r²SCAN run on ZrFe6Ge4 [R-3m] finished: net moment = 0.00 μB per atom
r²SCAN+rVV10 run on Pmmn Cu3Al(021)/P4/nmm BaZrN2(001) stack (remark: this method failed a lab check: work of separation) finished: work of separation = 1.56 J/m²